formula & space group & method & result \\
\hline
L21 Au2InTm & - & GGA-PBE & density 13.42 g/cm³; decomposition energy (negative if stable) -10 meV/atom; density of states at the Fermi energy 0.43 per eV per atom \\
Al3PSe3 & Pm & DD-RSH-CAM with spin-orbit coupling & theoretical DD-RSH-CAM Eg(min. direct) − Eg(fundamental) 0.08 eV \\
AuBiLiNa & Pmmn & HSE & theoretical minimum direct band gap 0.41 eV \\
elpasolite BiF6NaRb2 & - & r2SCAN+rVV10 & magnetic moment per atom 0.00 μ_B/atom \\